First-principles data

Calculations on a (11-20) slab of Cu5Ni (P-3m1, #164) (5.0 Å film) with WC yield a magnetic moment of 0.1 μB/atom.

With r2SCAN, we obtain for Co incorporated on the Fe sublattice (Co_Fe) (12-fold site) in ε-Al8Fe5 (1 in 10) an energy of substitution of -0.2 eV.

With r2SCAN-L, we obtain for MoNbSiGe3 (Amm2, #38) an atomic volume of 15 Å3/atom.

Calculations on the (100) surface of BeHgS2 (Pmn21) (5.5 Å film) with LDA yield a conduction band minimum below the vacuum level of 4.3 eV.

Calculations on CoSn8 (P31m) with PBEsol yield a lattice parameter along the a axis of 7.996 Å and a c-axis length of 3.962 Å.

Calculations on AlHg2CuS4 (I-4, #82) with HSE06 yield an atomic volume of 22 Å3/atom.

With r2SCAN, we obtain for neutral vanadium on the Si site (next to 8 Mo and 2 Si) in Mo8VTaSi6 (C2, #5) (32-atom cell) an electronic DOS in a window of about ±0.4 eV centered on the Fermi energy of 0.650 states/eV per atom.

With PBEsol, we obtain for a neutral W-on-Mo antisite in W5Mo2 (R-3m) (28-atom cell, W-rich) an E_form of 0.0 eV.